PBEsol gives the VMn2As(110) surface [Fm-3m, #225] (12.0 Å thin film) (remark: doubtful) a DOS within ~0.2 eV of EF of 0.677 states/eV per atom, a spin polarization around the Fermi energy of -37.00 % and a maximum spin magnetic moment on a single atom of 1.426 μ_B.
PBEsol predicts that a (10-10) film of MnNi5 (about 7 Å thick ({11-20} on the underlying hexagonal axes), with Pt for the outermost Ni) has a DOS within ~0.2 eV of EF of 1.590 states/eV per atom, a spin polarization around the Fermi energy of -17.08 % and a maximum spin magnetic moment on a single atom of 3.106 μ_B.
HSE06 gives the rock salt americium monophosphide(110) surface (6.0 Å thin film) a DOS within ~0.2 eV of EF of 0.368 states/eV per atom, a spin polarization around the Fermi energy of 78.23 % and a maximum spin magnetic moment on a single atom of 6.092 μ_B.
TASK gives the YIr2P2(100) surface [P4/nmm, #129] (8.2 Å thin film) a DOS within ~0.2 eV of EF of 0.293 states/eV per atom.
r²SCAN+SOC predicts that the (100) surface of BaAu2GaSi [P4/nmm] (9.1 Å film) (remark: doubtful) has a DOS within ~0.2 eV of EF of 0.517 states/eV per atom.
HSE06 predicts that the WTi2VC4(11-20) surface [R3m, #160] (4.5 Å thin film) has a DOS within ~0.2 eV of EF of 0.317 states/eV per atom.
vdW-DF gives the (110) surface of BaAu2 [I41/amd] (7.8 Å film) (remark: doubtful: the k-mesh, or the interpolation on it, may be too coarse) a DOS within ~0.2 eV of EF of 0.306 states/eV per atom.
HSE06 gives ZrTiCu [I4mm] a DOS within ~0.2 eV of EF of 0.443 states/eV per atom and an average Fermi velocity of 3.955 10⁵ m/s.